With RPBE//r2SCAN+rVV10, we obtain for the removal of one surface atom as GaCl3(g) on slab of GaN(0001) passivated with OH on ¾ of its uppermost Ga atoms and H₂O on the remaining ¼, at an added HCl coverage of 3.8 per nm² (1.05 nm² cell) (remark: not checked against measurements; a rebuilt layer, which a real surface needn't reach; an upper bound; the polar slab has an unscreened field; the starting surface has a lower form) a removal energy (at the easiest site found, with any ligands taken from the surface) of 2.46 eV.